DFT results

Crystal & Case & Theory & Remark & Electron affinity [eV] \\
\hline
RuBr3 & sheet & HSEsol & - & 5.33 \\
Ge1 Sb1 Se4 Y1 & 2D sheet, in the unit cell of GeBiSbSe$_4$ & DFT (PBE) & - & 4.60 \\
antimony telluride & 2D sheet, under an in-plane biaxial strain of +6% & PBE+D3 & - & 5.13 \\
carbon & 2D sheet, uniaxially strained in-plane by +1.2%, normal to a shortest lattice vector & SCAN & - & 4.26 \\
Ga2 Li3 S6 Sc1 & 2D sheet & r²SCAN+rVV10 & - & 4.42 \\
Bi2 Mn1 Te4 & 2D sheet, under an in-plane biaxial strain of +1% & RPBE & - & 4.07 \\
Se3 Te1 W2 & 2D sheet, uniaxially strained in-plane by -1.5%, normal to a shortest lattice vector & HSE06@PBE & doubtful & 3.33 \\
Ga2 S1 Se1 & 2D sheet & revPBE+D3(BJ) & doubtful & 3.72 \\
WSSe & sheet & HSE06 hybrid DFT & doubtful & 3.72 \\
Mo1 S1 Se1 & 2D sheet, under an in-plane biaxial strain of +2% & DFT (PBE) & doubtful & 4.75 \\
GeBiSbTe4 & sheet, +1% uniaxial strain in its plane, at right angles to a shortest lattice vector & HSE06 hybrid DFT & doubtful & 4.99 \\
Pb2 S1 Se1 & 2D sheet & DFT (PBE) & doubtful & 2.99 \\
indium monoselenide & 2D sheet, uniaxially strained in-plane by +0.8%, normal to a shortest lattice vector & r2SCAN meta-GGA & - & 4.50 \\
S6 Sn2 Ti1 & 2D sheet, under an in-plane biaxial strain of +2.25% & TPSS & - & 5.93 \\
Bi1 Sb1 Se3 & 2D sheet & DFT (PBE) & doubtful & 5.08 \\
Ge1 Sb2 Se1 Te3 & 2D sheet, under an in-plane biaxial strain of +1% & HSE06@PBE & doubtful & 4.40 \\